DFT results

formula; space group; system; method; G0W0 quasiparticle band gap (r2SCAN starting point) [eV]; minimum spin-conserving direct band gap (r2SCAN+G0W0) [eV]; CBM exchange splitting ΔEex (G₀W₀/r²SCAN) [eV]; quasiparticle spin splitting of the VB edge in r²SCAN-based G_0W_0 [eV]
orthorhombic MgV₂O₅; Cmcm; start: r²SCAN; G0W0 from r2SCAN; 3.55; 3.57; 0.00; 0.00